Simulation summary

At the DD-RSH-CAM level, Ta_Hf in HfNb3O6 [R-3] (sublattice concentration 1/4) shows a computed widest gap in the density of states around E_F of 1.268 eV, a computed ε(lowest unoccupied) − ε(highest occupied) of 0.856 eV, a net spin magnetisation per cell of 1 Bohr magnetons and a maximum local spin moment of 0.071 Bohr magnetons. According to HSE, LiSc2RuO6 [P21/c] (remark: not the ground state) has a computed widest gap in the density of states around E_F of 2.038 eV, a computed ε(lowest unoccupied) − ε(highest occupied) of 2.038 eV and a maximum local spin moment of 1.839 Bohr magnetons. At the HSE level, V_H× in a sheet of YHBrI (36-atom supercell) shows a computed widest gap in the density of states around E_F of 2.347 eV, a computed ε(lowest unoccupied) − ε(highest occupied) of 1.303 eV and a net spin magnetisation per cell of 1 Bohr magnetons. At the PBEsol+D3(BJ) level, In_Ge (site 2 of 2) in SnGe3O8 [C2] (sublattice concentration 1/6) shows a computed widest gap in the density of states around E_F of 2.410 eV and a computed ε(lowest unoccupied) − ε(highest occupied) of 0.000 eV. According to RS-DDH, InGaAl2N4 [Pm] has a computed widest gap in the density of states around E_F of 3.264 eV and a computed ε(lowest unoccupied) − ε(highest occupied) of 3.264 eV. At the HSE level, α-Ga2O3 shows a computed widest gap in the density of states around E_F of 4.640 eV and a computed ε(lowest unoccupied) − ε(highest occupied) of 4.640 eV. In experiments on Ga2O3 (R-3c), the band gap is 5.1 eV (α, corundum). At the LDA level, Al_Pb (site 1 of 2) in MgPb4S5 [C2/m] (sublattice concentration 1/12) shows a computed widest gap in the density of states around E_F of 0.625 eV and a computed ε(lowest unoccupied) − ε(highest occupied) of 0.000 eV. According to HSE, In6Ga2PtO8 [Fm-3m] has a computed widest gap in the density of states around E_F of 1.589 eV and a computed ε(lowest unoccupied) − ε(highest occupied) of 1.589 eV. According to vdW-DF3-opt2, RbTlS [C2/m] has a computed widest gap in the density of states around E_F of 1.354 eV and a computed ε(lowest unoccupied) − ε(highest occupied) of 1.354 eV. According to HSE, W_V in VSe [Cmcm] (sublattice concentration 1/16) has a computed widest gap in the density of states around E_F of 1.080 eV, a computed ε(lowest unoccupied) − ε(highest occupied) of 1.080 eV, a net spin magnetisation per cell of 1 Bohr magnetons and a maximum local spin moment of 2.570 Bohr magnetons. According to HSE, InAl2As3 [Cc] has a computed widest gap in the density of states around E_F of 1.971 eV and a computed ε(lowest unoccupied) − ε(highest occupied) of 1.971 eV. According to DD-r²SCANH, N_O (site 2 of 4) in KB2TaO6 [Pmn21] (sublattice concentration 1/24) (remark: doubtful) has a computed widest gap in the density of states around E_F of 4.297 eV.